Computed values

When La-site Ge (Ge_{La}) in hexagonal La2O3 (total magnetic moment 1 μB for q = 0 and 0 μB for q = -1, metastable configuration at q = 0) is calculated with hybrid DFT (HSE06) (remark: one charge is never the lowest (negative U)), the acceptor level (0/-) above E_v is 2.38 eV and the acceptor level (0/-) below E_c is 2.85 eV.

We ran DD-PBE0 on HSE06 geometries on the N–N complex (N_{O}–N_{O}) in cubic Y2O3 [Ia-3, no. 206] (charge +1, spin 1/2, about C2 symmetry, nucleus: Y with 5 O at 2.23 to 2.30 Å and 1 N at 2.46 Å, 2.46 Å from the atom with the most spin, mean of 4 alike) (remark: the isotropic part lacks core polarization) and found that its ⁸⁹Y isotropic hyperfine coupling constant is -22.7 MHz and its anisotropic ⁸⁹Y hyperfine parameter b (A∥ = a + 2b) is -2.57 MHz.